PBEsol predicts that Mg3InLa2PtLi (Cm) (remark: doubtful: the cell and its end members may not have kept one structure) has a mixing enthalpy with respect to Amm2 Mg4La2PtLi and Amm2 In4La2PtLi of -11.96 meV per atom.